Computed values

1. baddeleyite-type HfO2, interstitial Fe, charge -1, spin 1/2, about C1 symmetry, nucleus: Fe with 4 O at 1.95 to 2.20 Å and 5 Hf at 2.55 to 2.74 Å, part of the defect and with the most spin: r2SCAN on HSE06 geometries (remark: transition-metal guests' couplings missed their lab check; the orbital term is left out, and may be large) isotropic ⁵⁷Fe hyperfine coupling constant A_iso -16.1 MHz, iron-57 axial hyperfine constant (A∥ − A_iso)/2 -10.4 MHz